A 2D sheet of PtTa2S4Se2 (C2/m, no. 12) (layer number N = 1) was studied in HSE06+D3(BJ) (remark: doubtful: it includes the strain energy of another functional's geometry), where its E_form equals -0.83 eV per atom.